Calculated properties

DFT-r2SCAN run on Na3Au(S2O3)2·2H2O (P21/c) finished: effective electron mass in the b direction = 5.0 m₀, electron effective mass along [001] = 6.9 m₀, effective mass of electrons normal to the (100) plane = 22 m₀
r²SCAN+rVV10 run on Cs4I3Cl (Cmmm) finished: electron m* (∥ a) = 0.37 m₀, effective electron mass in the b direction = 0.38 m₀, electron effective mass along [001] = 0.38 m₀
DFT-r2SCAN run on Sr-hardystonite (ZnSr2Si2O7) finished: electron effective mass in the ab plane = 0.44 m₀, electron effective mass along [001] = 0.50 m₀
r²SCAN+rVV10 run on Sr2CaBr6 (P42/mnm) finished: electron effective mass in the ab plane = 0.42 m₀, electron effective mass along [001] = 0.33 m₀
r²SCAN+rVV10 run on Bi3Ca6As (P21/c) finished: effective electron mass in the b direction = 0.16 m₀, electron effective mass along [001] = 0.16 m₀, effective mass of electrons normal to the (100) plane = 0.19 m₀
DFT-r2SCAN run on GaNaTeO5 (C2/c) finished: effective electron mass in the b direction = 0.39 m₀, electron m* at 16° relative to the a–b plane normal = 0.40 m₀, electron effective mass at 16° from the a axis = 0.43 m₀
DFT-r2SCAN run on TlNaP2O6 (C2/c) finished: electron m* at 27° relative to the a–b plane normal = 0.59 m₀, conduction-band effective mass at 4° from [10−1] = 0.64 m₀, effective electron mass in the b direction = 0.73 m₀
DFT-r2SCAN run on ReEuH9 (Cmcm) finished: electron effective mass along [001] = 0.62 m₀, effective electron mass in the b direction = 1.0 m₀, electron m* (∥ a) = 1.8 m₀
r²SCAN+rVV10 run on K4OBrCl (Cmcm) finished: electron effective mass along [001] = 0.44 m₀, electron m* (∥ a) = 0.44 m₀, effective electron mass in the b direction = 0.51 m₀
DFT-r2SCAN run on VSr5N5 (Pbcm) finished: effective electron mass in the b direction = 0.50 m₀, electron effective mass along [001] = 0.59 m₀, electron m* (∥ a) = 0.66 m₀
DFT-r2SCAN run on Rb2AgSc3F12 (R-3m) finished: electron effective mass in the ab plane = 0.77 m₀, electron effective mass along [001] = 0.70 m₀
r²SCAN+rVV10 run on KBiIn2Cl6 (R3) finished: electron effective mass in the ab plane = 1.6 m₀, electron effective mass along [001] = 0.77 m₀
DFT-r2SCAN run on PbPuH2F8 (C2/m) finished: effective electron mass in the b direction = 15 m₀
r²SCAN+U run on LiMnSO4F (P-1) finished: conduction-band effective mass 14° off the ac-plane normal = 0.53 m₀, electron m* at 12° relative to the c axis = 0.61 m₀, electron mass in a direction 11° away from the perpendicular to the b–c plane = 0.66 m₀
r²SCAN+rVV10 run on BiAuSe2 (R-3m) finished: electron effective mass in the ab plane = 0.16 m₀, electron effective mass along [001] = 3.4 m₀
DFT-r2SCAN run on ScOF (Pbca) finished: electron effective mass along [001] = 3.7 m₀, electron m* (∥ a) = 4.7 m₀, effective electron mass in the b direction = 6.5 m₀